Computed values

Ga3AlP4 (P-43m), interstitial Pt, an ordered alloy by DFT (r2SCAN) → distance from the Pt atom to its nearest neighbour, P (charge +2) 2.17 Å, distance from the Pt atom to its nearest neighbour, P (charge +1) 2.25 Å, distance from the Pt atom to its nearest neighbour, P (charge 0) 2.34 Å